Compound; Case; Theory; Remark; E_TS relative to the separated reactants [eV]; ΔE‡ (from the adsorbed state) [eV]; Energy change of reaction from isolated reactants to adsorbed products [eV]; Reaction energy between isolated reactants and isolated products [eV]
a-Si3N4 with 4.3 NH2/nm² and 4.3 NH/nm²; "reaction [C2F3O2]* + MoCl5 → Cl* + [C2F3O2]MoCl4 at a full inhibitor layer of CF3COOH (bound by CF3COOH + NH2* → C2O2F3* + NH3; 3.4 per nm²), 1.16 nm² of surface per supercell"; rev-vdW-DF2//r2SCAN+rVV10; "not checked against measurements; its edge-sharing tetrahedra may be unusually reactive; one patch of a glass that a learned potential made; the slab has a lower form"; 1.49; 1.99; -0.09; 0.22